crystal	space group	system	theory	result
CsZr₂N₃	#164	-	DFT (r2SCAN)	calculated band gap 1.45 eV
tetragonal As₂O₅	-	-	r²SCAN+rVV10	magnetic moment per atom 0.00 Bohr magnetons per atom
NbRh₄Sb	#139	-	DFT (r2SCAN)	crystal density 9.77 g/cm^3; cohesive energy per atom 5.59 eV atom⁻¹; DOS at the Fermi level 0.575 per eV per atom
Zn₁₆(O₂)₂(OH)₁₅F₁₃	#1	(010) face	DFT (r2SCAN)	surface energy γ 0.42 J m-2